Computed values

Rb4ICl7 [Amm2]
functional: r2SCAN+rVV10
remark: doubtful: the cell and its end members may not have kept one structure
excess enthalpy over a mechanical mixture of I4/mmm RbCl2 and I4/mmm RbI2: 49.60 meV per atom